DFT results

Compound; Space group; System; Functional; Remark; Static dielectric constant
Mg2Hf2GeO8; C2; -; r2SCAN; -; 14.6
BaCa2As2; P-3m1; lattice parameters set to BaCa2P2 values; PBEsol; doubtful; 14.7
ordered In0.4Ga0.2Al0.4N; R3m; -; r2SCAN; doubtful; 10.3
Zn7S6Se; R3m; -; PBEsol; -; 9.2
MgCdHgS3; Imm2; -; PBEsol; doubtful; 11.4
HfTiN2O; I4mm; +1.6% biaxial strain in the (110) plane; BLYP+U; -; 27.9
NaLi2AcP2; P-3m1; (0001)-plane biaxial strain: -4.5%, cell clamped out of plane; r2SCAN; -; 20.2
ordered Ga0.8Al0.2P0.8As0.2; Imm2; (010)-plane biaxial strain: +1.6%, cell clamped out of plane; r2SCAN; -; 11.7